DFT results

MnFeSi (P-62m); DFT (r2SCAN); magnetic polarization J 1.60 T; spin polarisation at the Fermi level -55 %
CsMnScS3 (Cmcm); r²SCAN+rVV10; mean energy of the filled sulfur 3p states measured from the valence band edge -2.51 eV